Q: What does DFT (LDA) give for BaTiO3 (perovskite, 8 f.u. cell, 4 Na in place of Ba, 4 Nb in place of Ti) (one special quasirandom structure, stress-free, monoclinic Cc) (remark: not checked against measurements)?
A: The calculated band gap is 1.71 eV.

Task: estimate the HSE06 on r²SCAN+rVV10 geometries result for zinc blende GaN with Sr on 12.5% of the cation sites and Zr on 12.5% of the cation sites (stress-free, one quasi-random Ga36Sr6Zr6N48 cell) (remark: this method missed its lab check).
Answer: calculated band gap (counting any defect levels) 2.14 eV

Q: What does rev-vdW-DF2 give for a bilayer of WSSe (Se-W-S from the bottom) on WSSe (S-W-Se from the bottom) in AbA BcB stacking (under a vertical pressure of 1 GPa, sites lettered from the bottom, anions in capitals) (remark: not checked against measurements)?
A: The calculated band gap is 1.38 eV.

Task: estimate the HSE06 on r²SCAN+rVV10 geometries result for polar orthorhombic (Pca21) Hf0.5Zr0.5O2 with Al on 3.12% of the cation sites and H on 1.56% of the anion sites (σ = 0, Zr16Hf15AlO63H SQS (one configuration), homogeneous P reversal through Pbcm, O anions traversing the metal planes).
Answer: calculated band gap (at the transition state) 5.59 eV

Q: What does HSE06 on r²SCAN+rVV10 geometries give for wurtzite AlN with 4.17% Ga and 4.17% Y on the cation sublattice (zero stress, one Al44Ga2Y2N48 SQS supercell, best unconstrained minimum-energy path found for switching 48 f.u.)?
A: The calculated band gap (at the transition state) is 4.66 eV.

Q: What does HSE06 on r²SCAN+rVV10 geometries give for wurtzite AlN with Sr on 4.17% of the cation sites and Hf on 4.17% of the cation sites (stress-free, one quasi-random Al44Sr2Hf2N48 cell, uniform polarization reversal through the layered hexagonal structure)?
A: The calculated band gap (at the transition state) is 3.84 eV.

Q: What does DFT-PBEsol give for Pca2₁ Hf0.5Zr0.5O2 with 12.5% La on cation sites, compensated by vacancies on 3.12% of O sites (Hf14Zr14La4O62 SQS supercell, one configuration, matched to the polar phase's (001) plane at 0% biaxial strain, own lowest-energy orientation) (remark: not checked against measurements)?
A: The calculated band gap (counting any defect levels) is 3.70 eV.

Task: estimate the HSE06 on r²SCAN+rVV10 geometries result for the antipolar Pbca phase of HfO2 with Y and Ta substituted on 6.25% and 6.25% of the cation sites, respectively (Hf28Y2Ta2O64 SQS supercell, one configuration, matched to the polar phase's (001) plane at 0% biaxial strain, own lowest-energy orientation) (remark: not checked against measurements).
Answer: calculated band gap (counting any defect levels) 5.41 eV